We ran SOGGA on a (100) slab of BaZn2InSn (roughly 9 angstroms thick, using the ordered phase's crystallographic axes) (remark: doubtful) and found that its near-Fermi-level density of states (DOS, window half-width ≈ 0.2 eV) is 0.406 states/eV per atom.